First-principles data

When Sb3In on amorphous Al2O3 is calculated with r2SCAN meta-GGA (remark: a learned potential made the glass; this method failed a lab check: effective work function on HfO₂), the gate electrode EWF is 4.547 eV.